First-principles data

crystal  system  functional  remark  isotropic component of the ¹⁷O hyperfine tensor [MHz]  ¹⁷O HFC tensor principal value of least magnitude [MHz]  principal value of A(¹⁷O) with the second-largest magnitude [MHz]  ¹⁷O hyperfine tensor eigenvalue of greatest magnitude [MHz]
low-density a-InGaZnO4 model with ρ = 5.53 g·cm⁻³  O atom (neighbours Zn at 1.95 Å (which has 4 O), In at 2.17 Å (3 O), In at 2.19 Å (5 O), In at 2.25 Å (5 O); 2.82 Å from the defect) at an O vacancy holding one H (charge 0; as H on metal; the missing O was bonded to 4 In; nearest metals In at 2.2 Å, In at 2.3 Å, In at 2.6 Å, In at 2.7 Å and Ga at 3.6 Å)  LAK on r²SCAN geometries  not checked against measurements; a learned potential made the glass; this form is never the stable one in HSE06  -94.0  -77.0  -77.0  -127